Computed values

compound; space group; system; theory; remark; result; experimental value
BiBr3; C2/m; -; PBE+D3(BJ); -; "lattice constant a 7.154 Å; lattice constant b 12.39 Å; lattice constant c 6.846 Å; density 5.233 g/cm³; mean distance to the nearest neighbour 2.885 Å; β of the conventional cell 110.1 °"; BiBr3 (P21/c): density = 5.72 g/cm³ (298 K)
SnSi4C5; P3m1; +1.6% (0001) biaxial strain; GGA-PBEsol; -; "lattice constant a 3.225 Å; lattice constant c 13.01 Å; density 4.124 g/cm³; mean distance to the nearest neighbour 1.906 Å; shortest distance from Sn to its first shell of neighbours 2.067 Å; longest distance from Sn to its first shell of neighbours 2.195 Å"; -
SrNb3O6; R3m; -; GGA-PBE; -; "lattice constant a 12.14 Å; lattice constant c 2.867 Å; density 6.289 g/cm³; mean distance to the nearest neighbour 2.127 Å"; -
PdPtGeSi; Pm; -; GGA-PBE; -; "lattice constant a 5.714 Å; lattice constant b 3.623 Å; lattice constant c 6.187 Å; density 10.43 g/cm³; mean distance to the nearest neighbour 2.467 Å; β of the conventional cell 90.17 °"; -
In8Te2Se5S; -; two-dimensional (2D) nanosheet; GGA-PBEsol; -; "lattice constant a 4.058 Å; lattice constant b 14.00 Å; mean distance to the nearest neighbour 2.644 Å; height between the outermost atoms 5.688 Å; shortest distance from S to its first shell of neighbours 2.525 Å; longest distance from S to its first shell of neighbours 2.551 Å"; -
Sr2NdNi3O8; P4/mmm; -; PBE+U; -; "lattice constant a 3.908 Å; lattice constant c 11.47 Å"; -
GaBNP; P-6m2; +0.8% axial strain in the [11-20] direction; PBE+D3(BJ); -; "lattice constant a 3.199 Å; lattice constant c 6.713 Å; density 3.485 g/cm³; mean distance to the nearest neighbour 1.848 Å; shortest distance from P to its first shell of neighbours 1.847 Å; longest distance from P to its first shell of neighbours 1.854 Å"; -
TaW2; Fmmm; -1.2% axial strain in the [001] direction; GGA-PBEsol; -; "lattice constant a 3.191 Å; lattice constant b 4.563 Å; lattice constant c 13.34 Å; density 18.77 g/cm³; mean distance to the nearest neighbour 2.712 Å; shortest distance from W to its first shell of neighbours 2.687 Å"; -
TiSn3S4Te4; R3m; -0.8% (0001) biaxial strain; GGA-PBEsol; -; "lattice constant a 7.756 Å; lattice constant c 18.91 Å; density 5.273 g/cm³; mean distance to the nearest neighbour 2.602 Å; shortest distance from Sn to its first shell of neighbours 2.573 Å; longest distance from Sn to its first shell of neighbours 2.622 Å"; -
SnGeSi4O12; C2; +2% (001) biaxial strain; GGA-PBE; -; "lattice constant a 14.70 Å; lattice constant b 5.080 Å; lattice constant c 9.188 Å; density 3.091 g/cm³; mean distance to the nearest neighbour 1.657 Å; shortest distance from Si to its first shell of neighbours 1.625 Å"; -
Ge5Si3; Cm; +3% (001) biaxial strain; r²SCAN; -; "lattice constant a 15.10 Å; lattice constant b 4.046 Å; lattice constant c 6.776 Å; density 4.108 g/cm³; mean distance to the nearest neighbour 2.417 Å; shortest distance from Si to its first shell of neighbours 2.401 Å"; -
C5Si7; P3m1; at 6 GPa; GGA-PBEsol; doubtful: the k-mesh, or the interpolation on it, may be too coarse; "lattice constant a 3.073 Å; lattice constant c 16.56 Å; density 3.145 g/cm³; mean distance to the nearest neighbour 1.834 Å; shortest distance from Si to its first shell of neighbours 1.868 Å; longest distance from Si to its first shell of neighbours 1.897 Å"; -